Simulation summary

Within HSE06@PBE, trigonal MgCd2Se3 [#156] is found to have a computed band-gap energy of 1.73 eV.